We ran r2SCAN+rVV10 on RbNbSe3 (space group No. 36) and found that its Nb–Se nearest-neighbor distance is 2.42 Å and its Rb–Se nearest-neighbor distance is 3.62 Å.